## SrSnF₆ (R3̄, #148), neutral F vacancy, 32-atom supercell
DD-RSH-CAM results
computed gap between filled and empty levels: 5.658 eV
net spin moment of the cell: 1 μB

## TiSn₂S₂Se₄ (P3̄m1, #164), Sc-on-Ti substitution, 1 out of 4
vdW-DF-cx results
computed gap between filled and empty levels: 0.000 eV

## ordered Hg₀.₅Zn₀.₅Se (P4̄m2, #115), neutral Hg antisite on the Se site, 32-atom supercell
DFT (LDA) results
computed gap between filled and empty levels: 0.176 eV

## SrCuSF (P4/nmm, #129), Bi-on-S substitution, 1 out of 8
DSH results
computed gap between filled and empty levels: 0.000 eV
largest spin moment on one atom: 0.227 μB